SiC [F-43m], substitutional O on the C site at the Si-core 90° Shockley partial, Burgers vector 1/6⟨112⟩, line along ⟨110⟩, glide plane (111), core structure: glide set, with the double-period reconstruction, one defect per 12.3 Å of line | r2SCAN | distance from O to its nearest atom (at the core, charge +2) 1.79 Å | Löwdin charge of O (at the core, charge +2) -0.71 e | distance of its best site from the core's centre (charge +2) 3.1 Å | excess Voronoi volume of its best site in the clean core (charge +2) -3.5 %